an O vacancy with added H near the interface of amorphous HfO2 on amorphous InGaZnO4, 2.0 Å into the amorphous InGaZnO4 from interface 2 / r²SCAN (remark: one site in one model; shallow levels aren't counted; the passivant doesn't stay bonded at the defect; includes a wider rearrangement of the stack; its depth differs with its charge) / charge state stable throughout the band gap of amorphous InGaZnO4: 3 e
Si on Al's site near the interface of amorphous Al2O3 on amorphous InGaZnO4, 0.9 Å into the amorphous Al2O3 from interface 1, at a site bonded to 4 O / HSE (remark: one site in one model; shallow levels aren't counted) / charge state stable throughout the band gap of amorphous InGaZnO4: 1 e